Computed values

Q: What does r2SCAN meta-GGA give for chalcopyrite BeGeN₂?
A: The mean Bader charge (Be) is 1.73 e, the mean Bader charge (Ge) is 2.05 e and the mean Bader charge (N) is -1.89 e.

Task: estimate the r2SCAN meta-GGA result for scheelite LiErF₄.
Answer: mean Bader charge (Li) 0.92 e, mean Bader charge (Er) 2.38 e and mean Bader charge (F) -0.82 e